Computed values

| crystal | system | theory | remark | maximum energy climb along the path through desorption, from any state to a later one [eV] |
|---|---|---|---|---|
| m-ZrO2(-111) fluorinated to 18.0 F per nm² | ligand transfer F* + BCl3 → Cl* + BFCl2, which hands Cl to a top Zr atom (originally bonded to 5 F and 3 O), A = 1.33 nm² per surface cell | HSE06-D3(BJ)//r2SCAN+rVV10 | r2SCAN+rVV10 missed its lab check on barriers; a higher saddle may lie on the way; includes a rearrangement after desorption; the starting site has a lower form; the surface is metastable, as it has a lower form | 0.52 |